| Compound | Space group | Functional | Result |
|---|---|---|---|
| MnPd4Sb | C2/m, monoclinic | r2SCAN | calculated band gap with SOC 0.00 eV |
| CdIn4Sb4Se | R3m, rhombohedral | r²SCAN+rVV10 | compression modulus 46 GPa |
| Tm4Si2O7S3 | I4_1/amd, tetragonal | r²SCAN shifted to the HSE06 gap | long-wavelength limit of the optical refractive index n∞ 2.16; ε_inf 4.65; RI at 589 nm 2.22; zero-frequency electronic birefringence Δn(0) 0.008; birefringence (λ = 589 nm) 0.011; Abbe's number 24 |
| MoSi2-type FeAl2 | I4/mmm | r2SCAN | Pugh's ratio B/G 1.05; longitudinal acoustic velocity 7.72 km/s; transverse speed of sound 5.00 km/s; Debye velocity 5.49 km/s; Debye temp. 702 K; κph,min 1.8 W/mK |